First-principles data

hydroxylated α-Al$_2$O$_3$(0001) (15.3 bridging OH/nm²), C atom (in C6H6N; bonded to H and 2 C; one of 5 alike) of the adsorbed product of the step OH* + aniline → NHPh* + H2O, at a coverage of 0.73/nm² by r2SCAN ΔSCF on r2SCAN+rVV10 geometries (remark: not checked against measurements; the product may have lower forms) => core-level C 1s binding-energy shift (relative to C bonded to H and 2 C in gaseous aniline, C-C 1.39 to 1.40 Å) -1.51 eV, initial-state part of the C 1s shift (relative to C bonded to H and 2 C in gaseous aniline, C-C 1.39 to 1.40 Å) -0.53 eV, final-state (screening) part of the C 1s shift (relative to C bonded to H and 2 C in gaseous aniline, C-C 1.39 to 1.40 Å) -0.98 eV
(101) surface of α-cristobalite SiO$_2$ with a single-silanol density of 4.9 nm⁻², C atom (in a molecule with no bond to the surface; bonded to 3 H and C; one of 2 alike) of intact adsorbed acetylacetone (enol), at a coverage of 0.61/nm² by HSE06 ΔSCF on r2SCAN+rVV10 geometries (remark: not checked against measurements) => C 1s core-level shift relative to C bonded to 3 H and C in gas-phase Hacac, averaged over 2 such atoms -0.18 eV
OH-terminated m-HfO$_2$($\bar{1}$11) (terminal OH: 2.3 nm⁻², bridging OH: 2.3 nm⁻²), C atom (in C6H16HfN2; bonded to 3 H and N; C-N 1.45 Å) of the adsorbed product of the step O-H* + O-Hf(NEtMe)3* → (O)2Hf(NEtMe)2* + HNEtMe (earlier: Hf(NEtMe)4 binds at O-H and loses NEtMe as HNEtMe), at a coverage of 0.76/nm² by PBEsol ΔSCF on r2SCAN+rVV10 geometries (remark: not checked against measurements; the product may have lower forms) => C 1s CLS referenced to C bonded to 3 H and N in free Hf(NMeEt)4, average of 4 like atoms -0.20 eV
hydroxylated monoclinic ZrO2(001), with 7.5 bridging OH per nm², C atom (in C6H16HfN2; bonded to 2 H, N and C; one of 2 alike) of the adsorbed product of the step O-H* + O-Hf(NEtMe)3* → (O)2Hf(NEtMe)2* + HNEtMe (earlier: Hf(NEtMe)4 binds at O-H and loses NEtMe as HNEtMe), coverage 0.93 per nm² by PBEsol ΔSCF on r2SCAN+rVV10 geometries (remark: not checked against measurements; the product may have lower forms) => C 1s core-level shift with respect to C bound to 2 H, N and C in gaseous TEMAH -0.53 eV